Formula	Case	Functional	Remark	Result
gaseous SiOCl2	name: dichlorooxosilicon	G0W0@ωB97X-D3(BJ)//ωB97X-D3(BJ)	-	binding energy of occupied level 7 (counted from the highest, with levels of like energy grouped) 14.4 eV; binding energy of occupied level 8 (counted from the highest, with levels of like energy grouped) 15.6 eV; binding energy of occupied level 9 (counted from the highest, with levels of like energy grouped) 17.9 eV
gaseous TiCl4(NCMe)	name: (acetonitrile)tetrachlorotitanium	G0W0@ωB97X-D3(BJ)//ωB97X-D3(BJ)	not checked against measurements	binding energy of occupied level 7 (counted from the highest, with levels of like energy grouped) 13.1 eV; binding energy of occupied level 8 (counted from the highest, with levels of like energy grouped) 14.1 eV; binding energy of occupied level 9 (counted from the highest, with levels of like energy grouped) 16.2 eV; binding energy of occupied level 10 (counted from the highest, with levels of like energy grouped) 17.2 eV; binding energy of occupied level 11 (counted from the highest, with levels of like energy grouped) 18.6 eV; binding energy of occupied level 12 (counted from the highest, with levels of like energy grouped) 24.3 eV
gaseous YOCl	name: chlorooxoyttrium	G0W0@ωB97X-D3(BJ)//ωB97X-D3(BJ)	not checked against measurements	binding energy of occupied level 7 (counted from the highest, with levels of like energy grouped) 32.8 eV
gaseous Ni(PF3)4	name: tetrakis(trifluorophosphine)nickel	G0W0@ωB97X-D3(BJ)//ωB97X-D3(BJ)	not checked against measurements	binding energy of occupied level 7 (counted from the highest, with levels of like energy grouped) 17.7 eV; binding energy of occupied level 8 (counted from the highest, with levels of like energy grouped) 18.8 eV; binding energy of occupied level 9 (counted from the highest, with levels of like energy grouped) 19.5 eV; binding energy of occupied level 10 (counted from the highest, with levels of like energy grouped) 19.7 eV; binding energy of occupied level 11 (counted from the highest, with levels of like energy grouped) 22.8 eV; binding energy of occupied level 12 (counted from the highest, with levels of like energy grouped) 22.9 eV
gaseous FeH2(CO)4	name: tetracarbonyldihydridoiron	G0W0@ωB97X-D3(BJ)//ωB97X-D3(BJ)	not checked against measurements	binding energy of occupied level 7 (counted from the highest, with levels of like energy grouped) 16.6 eV; binding energy of occupied level 8 (counted from the highest, with levels of like energy grouped) 17.4 eV; binding energy of occupied level 9 (counted from the highest, with levels of like energy grouped) 19.3 eV; binding energy of occupied level 10 (counted from the highest, with levels of like energy grouped) 20.0 eV; binding energy of occupied level 11 (counted from the highest, with levels of like energy grouped) 35.3 eV
gaseous Cu(PH3)	name: (phosphine)copper	G0W0@ωB97X-D3(BJ)//ωB97X-D3(BJ)	not checked against measurements	binding energy of occupied level 7 (counted from the highest, with levels of like energy grouped) 12.6 eV; binding energy of occupied level 8 (counted from the highest, with levels of like energy grouped) 14.8 eV; binding energy of occupied level 9 (counted from the highest, with levels of like energy grouped) 22.0 eV
gaseous Y(iPr)Cl2	name: dichloro(isopropyl)yttrium	G0W0@ωB97X-D3(BJ)//ωB97X-D3(BJ)	not checked against measurements	binding energy of occupied level 7 (counted from the highest, with levels of like energy grouped) 13.0 eV; binding energy of occupied level 8 (counted from the highest, with levels of like energy grouped) 14.6 eV; binding energy of occupied level 9 (counted from the highest, with levels of like energy grouped) 14.9 eV; binding energy of occupied level 10 (counted from the highest, with levels of like energy grouped) 15.6 eV; binding energy of occupied level 11 (counted from the highest, with levels of like energy grouped) 16.1 eV; binding energy of occupied level 12 (counted from the highest, with levels of like energy grouped) 19.3 eV
gaseous SO2F	name: fluorodioxosulfur	G0W0@ωB97X-D3(BJ)//ωB97X-D3(BJ)	not checked against measurements	binding energy of occupied level 7 (counted from the highest, with levels of like energy grouped) 16.6 eV; binding energy of occupied level 8 (counted from the highest, with levels of like energy grouped) 17.0 eV; binding energy of occupied level 9 (counted from the highest, with levels of like energy grouped) 18.4 eV; binding energy of occupied level 10 (counted from the highest, with levels of like energy grouped) 18.5 eV; binding energy of occupied level 11 (counted from the highest, with levels of like energy grouped) 18.9 eV; binding energy of occupied level 12 (counted from the highest, with levels of like energy grouped) 19.6 eV